Calculated properties

compound, symmetry, case, method, remark, result, lab value
MgZn2SSe2, Immm, -, HSE, doubtful, me* 0.24 m₀, -
HfSc₃Co₂, "Fmm2, #42", -, DFT-LDA, -, electronic density of states near the Fermi level (within about 0.2 eV) 1.270 states/eV per atom, -
zinc tin antimonide, "I4̄2d, #122", "+1.5% (110) biaxial strain, out-of-plane dimension fixed", HSE, -, calculated minimum direct band gap 0.277 eV; elastic strain energy 5.243 meV per atom; mean in-plane stress (negative in compression) 1.822 GPa, "unstrained ZnSnSb2 (chalcopyrite, I-42d): band gap 0.4 eV"
hafnium germanate, "I4₁/amd, #141", -, r²SCAN, -, lowest zone-center optical phonon frequency (negative if imaginary) 115.1 1/cm; directionally averaged lattice thermal conductivity κL at room temperature 13.32 W/m·K; lattice contribution to the thermal conductivity normal to the c axis at room temperature 12.71 W/m·K; lattice thermal conductivity in the c direction at room temperature 14.54 W/m·K; orientation-averaged phonon thermal conductivity at room temperature for isotopically pure material 13.42 W/m·K, -
ordered GaI₀.₅Cl₀.₅Br₂, "P1, #1", -, HSE06+D3(BJ), -, cell volume per atom 28 Å3/atom, -
Hf₂ZnN, "Cmcm, #63", -, GGA-PBEsol, -, lowest zone-center optical phonon frequency (negative if imaginary) 76.86 1/cm, -
Ag₂SbOF₅, "Imm2, #44", -, r²SCAN+D3(BJ), doubtful, hole eff. mass (directional harmonic avg.) 8.912 m₀, -
Pb₂Sc₂STe₄, "R3m, #160", -, r²SCAN+rVV10, without LO-TO splitting, top zone-centre optical mode 246 1/cm, -
Pb3HgTe4, R3m, -, r²SCAN, -, cell volume per atom 44 Å3/atom, -
Be₂Zn₃Se₃Te₂, "R3m, #160", -, GGA-PBEsol, -, calculated minimum direct band gap 0.852 eV, -
CaNi₂Si, "Pmmn, #59", -, HSE, -, calculated energy gap 0.0 eV, -
BaAu₂GaGe, "I4̄m2, #119", -, r²SCAN, -, phonon contribution to the basal-plane electrical resistivity at room temperature 20.75 μΩ·cm; phonon contribution to the c-axis resistivity at room temperature 69.51 μΩ·cm; electron-phonon coupling parameter 0.607; electron mean free path at room temperature 6.113 nm, -